DFT results

With Meep, on r2SCAN with the gap of HSE06, we obtain for AgMg2GaSe4 (Pmn21) a metalens zone efficiency at 532 nm of 60.1 %.

With Meep, on r2SCAN with the gap of HSE06, we obtain for MgCd7O8 (P3m1) a metalens zone efficiency at 532 nm of 15.3 %.

Calculations on SrTa2O6 (Pnma) with Meep, on r2SCAN with the gap of HSE06 yield a metalens zone efficiency at 532 nm of 31.9 %.

With Meep, on r2SCAN with the gap of HSE06, we obtain for Pb2ZrTiO6 (I4mm) a metalens zone efficiency at 532 nm of 57.1 %.